Crystal	Space group	System	Method	Remark	Line energy of an isolated step (extrapolated from terraces 5.7 to 12.0 Å wide) [meV/Å]
Ni	Fm3̄m, no. 225	densely packed, square-faceted A step on the (111) facet, not reconstructed, height of one monolayer	LDA on rescaled PBEsol geometries	the same calculation in r2SCAN+rVV10 missed its lab check	192.2